First-principles data

Formula & Space group & Case & Method & Remark & Result \\
\hline
Cu$_{2}$Ni$_{7}$ & P-31m, trigonal & - & EAM (force field) & - & incompressibility 178 GPa \\
TaWS2Te2 & P-6m2 & Bi substituting for Te, 1 in 8 & vdW-DF & - & DOS within ~0.4 eV of E$_{F}$ 0.500 states/eV per atom \\
Ni$_{3}$Mo & P6$_{3}$/mmc, hexagonal & substitutional tungsten on the molybdenum site (W$_{Mo}$), 1 in 6 & DFT-r2SCAN & - & DOS within ~0.4 eV of E$_{F}$ 0.990 states/eV per atom \\
trigonal InNa$_{3}$Cl$_{6}$(0001) surface & - & 12.4 Å film & DFT-HSE06 & - & IP 9.26 eV \\
SrRhAuGa2 & Cmme & Co substituting for Rh, 1 in 6 & DFT-PBEsol & - & substitution energy 1.29 eV \\
HfGe(100) surface & Cmcm, orthorhombic & 9.3 Å film & DFT-HSE06 & doubtful & DOS within ~0.2 eV of E$_{F}$ 0.483 states/eV per atom \\
Ti$_{5}$HfN$_{5}$ & C2/m, monoclinic & substitutional zirconium on the titanium site (Zr$_{Ti}$) (site 1 of 3), 20% Zr & HISS+SOC & - & DOS within ~0.4 eV of E$_{F}$ 0.308 states/eV per atom \\
AgSc$_{6}$Te$_{2}$ & P-62m, hexagonal & neutral silver antisite on the scandium site (Ag$_{Sc}$) (4-fold site), 27-atom cell, from the pure elements & r²SCAN+SOC & doubtful: it includes the strain energy of another functional's geometry & E$_{form}$ 0.70 eV \\